HgZn3SeTe3 in R3m, #160, at 3 GPa by Stillinger-Weber (force field) => V/N 26.7 Å3/atom